Computed values

Within r2SCAN+rVV10, an unsupported 6-cation-layer ZrO$_2$ (001) slab cleaved from the antipolar Pbca phase (planes indexed in a 10.1 Å × 5.3 Å × 5.1 Å cell, no surface passivation, 2 substitutional Al (Zr site, top cation layer) and 1 vacant O site per 53 Å² cell) (remark: not checked against measurements) is found to have an Al incorporation energy with corundum as the source and monoclinic ZrO$_2$ as the sink of 0.231 eV per Al and a dopant-induced shift in the vacuum-level step ΔE$_{vac}$ (dopant side minus far side) of -0.02 eV.
Within r2SCAN+rVV10, an isolated slab with 6 metal-atom layers built from bulk ferroelectric Pca21 HfO$_2$ in the (010) orientation (polar axis c, 2×1 cell, bare, doped with 1 Al for Hf and 1 interstitial H per 53 Å² cell, dopants in the middle layers) (remark: not checked against measurements) is found to have a solution energy (corundum and H$_2$O consumed, monoclinic HfO$_2$ formed) of 0.316 eV per Al.